## AlGaTe2 [I4/mcm, no. 140]
r2SCAN+rVV10 results
mean atomic volume: 28.2 Å³ per atom

## YPd4Cu6Au2 [Cm], (010) surface
r2SCAN results
E_vac − E_F: 4.42 eV

## C2GeLu4 [R-3m, no. 166]
r2SCAN+D4 results
mean atomic volume: 19.4 Å³ per atom

## O5TiW [C2/m, no. 12]
r2SCAN results
enthalpy of formation: -2.68 eV atom⁻¹